Simulation summary

r²SCAN+rVV10 with HSE06 band edges predicts that interstitial H (H_i) in cesium thiocyanate in Pnma has an unpaired-electron count n_unp at a net charge of +1 of 0.00, an unpaired-electron count n_unp at a net charge of 0 of 1 and an unpaired-electron count n_unp at a net charge of -1 of 0.00.

r²SCAN with HSE06 band edges predicts that an Al atom occupying a Ge lattice site (AlGe) in SrGeTeO6 in P312 (remark: further charges may be stable) has an unpaired-electron count n_unp at a net charge of 0 of 1 and an unpaired-electron count n_unp at a net charge of -1 of 0.00.

r²SCAN with HSE06 band edges predicts that a F atom occupying an O lattice site (FO) in cubic pyrochlore yttrium pyrogermanate (48f (0.42, 0.12, 0.12)) (remark: further charges may be stable) has an unpaired-electron count n_unp at a net charge of +1 of 0.00 and an unpaired-electron count n_unp at a net charge of 0 of 1.

r²SCAN with HSE06 band edges gives interstitial B in CsTaB2O6 in Pmn21 (remark: further charges may be stable) an unpaired-electron count n_unp at a net charge of +3 of 0.00, an unpaired-electron count n_unp at a net charge of +2 of 1 and an unpaired-electron count n_unp at a net charge of +1 of 0.00.

r²SCAN with HSE06 band edges gives interstitial O in BaSi2O5 in Pnma an unpaired-electron count n_unp at a net charge of +2 of 0.00, an unpaired-electron count n_unp at a net charge of +1 of 1, an unpaired-electron count n_unp at a net charge of 0 of 0.00, an unpaired-electron count n_unp at a net charge of -1 of 1 and an unpaired-electron count n_unp at a net charge of -2 of 0.00.

r²SCAN with HSE06 band edges gives a Be atom occupying an Al lattice site (BeAl) in α-lithium hexafluoroaluminate (remark: further charges may be stable) an unpaired-electron count n_unp at a net charge of 0 of 1 and an unpaired-electron count n_unp at a net charge of -1 of 0.00.

r²SCAN with HSE06 band edges gives a Se monovacancy (VSe) in rock salt magnesium selenide (remark: further charges may be stable) an unpaired-electron count n_unp at a net charge of +2 of 0.00, an unpaired-electron count n_unp at a net charge of +1 of 1 and an unpaired-electron count n_unp at a net charge of 0 of 0.00.

r²SCAN with HSE06 band edges predicts that an Y monovacancy (VY) in yttrium zinc sulfide Y2ZnS4 in Pnma (Wyckoff 4c, x = 0.23, y = 0.25, z = 0.49) has an unpaired-electron count n_unp at a net charge of +3 of 0.00, an unpaired-electron count n_unp at a net charge of +1 of 0.00, an unpaired-electron count n_unp at a net charge of -2 of 1 and an unpaired-electron count n_unp at a net charge of -3 of 0.00.

r²SCAN with HSE06 band edges gives O vacancy in kyawthuite (BiSbO4) in C2/c (site 8f at 0.1 0.09 0.96) (remark: further charges may be stable) an unpaired-electron count n_unp at a net charge of +2 of 0.00, an unpaired-electron count n_unp at a net charge of 0 of 0.00, an unpaired-electron count n_unp at a net charge of -1 of 1 and an unpaired-electron count n_unp at a net charge of -2 of 0.00.

r²SCAN with HSE06 band edges predicts that a vanadium atom occupying a Ge lattice site in Sr2Ge3O8 in C2/m (Wyckoff site 4h, x = 0, y = 0.26, z = 0.5) has an unpaired-electron count n_unp at a net charge of +1 of 0.00, an unpaired-electron count n_unp at a net charge of 0 of 1 and an unpaired-electron count n_unp at a net charge of -1 of 2.

r²SCAN with HSE06 band edges gives Cr on Y's site in Y3BiO3 in C2/m (site 4i at 0.13 0 0.9) (remark: further charges may be stable) an unpaired-electron count n_unp at a net charge of -1 of 4 and an unpaired-electron count n_unp at a net charge of -2 of 5.

r²SCAN+rVV10 with HSE06 band edges predicts that Li on Mg's site in MgCd4Se5 in I-4 has an unpaired-electron count n_unp at a net charge of +1 of 0.00, an unpaired-electron count n_unp at a net charge of 0 of 1 and an unpaired-electron count n_unp at a net charge of -1 of 0.00.

r²SCAN+rVV10 with HSE06 band edges gives Se on Te's site in In2TeSe2 in I41md an unpaired-electron count n_unp at a net charge of +1 of 1 and an unpaired-electron count n_unp at a net charge of 0 of 0.00.

r²SCAN+rVV10 with HSE06 band edges predicts that Sb vacancy in zinc-blende GaSb in F-43m (remark: further charges may be stable) has an unpaired-electron count n_unp at a net charge of +1 of 0.00, an unpaired-electron count n_unp at a net charge of -1 of 0.00, an unpaired-electron count n_unp at a net charge of -2 of 1 and an unpaired-electron count n_unp at a net charge of -3 of 0.00.

r²SCAN with HSE06 band edges predicts that an O monovacancy (VO) in monoclinic YAM (reduced coordinates (0.08, 0.51, 0.39), position 4e) (remark: further charges may be stable) has an unpaired-electron count n_unp at a net charge of +2 of 0.00, an unpaired-electron count n_unp at a net charge of +1 of 1 and an unpaired-electron count n_unp at a net charge of 0 of 0.00.

r²SCAN with HSE06 band edges predicts that a Sb atom occupying a Sn lattice site (SbSn) in strontium tin fluoride SrSnF6 in Fm-3m has an unpaired-electron count n_unp at a net charge of +1 of 0.00, an unpaired-electron count n_unp at a net charge of 0 of 1 and an unpaired-electron count n_unp at a net charge of -1 of 0.00.